Calculated properties

Crystal	Symmetry	Theory	Formation enthalpy [eV per atom]
CaAgZnCl5	C2/c, no. 15	r2SCAN+rVV10	-1.70
PrFeSi2	Cmcm, no. 63	r2SCAN	-0.57